DFT results

crystal, symmetry, method, energy of mixing from LaSnO2Br and BiSnO2Br in the Fmm2 structure [meV/atom]
La₂BiSn₃O₆Br₃, Cm, hybrid DFT (HSE06), -6.352